{"compound": "tetragonal TlS", "space_group": "I4/mcm", "system": "(110) surface, another cut", "method": "r2SCAN+rVV10", "remark": "may be polar", "surface energy σ [J/m^2]": 0.69}
{"compound": "Fe14MnV5Ti4Si8", "space_group": "F-43m", "method": "DFT (r2SCAN)", "E_f [eV/atom]": -0.41}
{"compound": "Be2SnSiP4", "space_group": "I-4", "method": "DFT (r2SCAN)", "lattice thermal conductivity along the most conductive direction at 300 K (BTE, r2SCAN) [W/m-K]": 46.24, "relative increase in r²SCAN κ_lat at T = 300 K on removing phonon-isotope scattering [%]": 10.1}
{"compound": "Al2MgSc", "space_group": "P3m1", "method": "r2SCAN+rVV10", "E_f [eV/atom]": -0.28}
{"compound": "Cu3SeS2", "space_group": "I-4m2", "method": "DFT (r2SCAN)", "volume [Å³/atom]": 18.1}
{"compound": "AlSnF5", "space_group": "P212121", "method": "DFT (r2SCAN)", "crystal density [g/cc]": 4.24, "ΔE vs. competing phases [meV atom⁻¹]": 18, "cohesive energy [eV/atom]": 4.83}
{"compound": "In2Ca2O5", "space_group": "Pnma", "method": "hybrid DFT (HSE06)", "calculated band gap [eV]": 2.68}
{"compound": "CoSbSe", "space_group": "P213", "system": "carriers: both", "method": "hybrid DFT (HSE06)", "HSE06 minimum direct VB1–VB2 splitting near the VBM [eV]": 0.46, "m*_max over both carrier types and all directions (HSE06) [m₀]": 1.83}
{"compound": "IrRh8Ru2V", "space_group": "P4/mmm", "method": "DFT (r2SCAN)", "width of the spectral range with hyperbolic behavior [eV]": 0.00, "C*": 2, "L* colour parameter": 91, "CIE a*": 0.00, "yellowness (b*)": 2, "smallest eigenvalue of the plasma frequency tensor [eV]": 4.82}
{"compound": "BaS9", "space_group": "P1", "method": "DFT (r2SCAN)", "net magnetic moment μ [μB per atom]": 0.00}
{"compound": "W2RuTe4", "space_group": "P-1", "method": "r2SCAN+rVV10", "incompressibility [GPa]": 49}
{"compound": "Ru2Ti3O11", "space_group": "P-1", "method": "DFT (r2SCAN)", "E_f [eV/atom]": -2.26}